| crystal | space group | functional | calculated VBM–CBM gap [eV] |
|---|---|---|---|
| Ag12RuO4(PO4)3 | F23, no. 196 | hybrid DFT (HSE06) | 0.8 |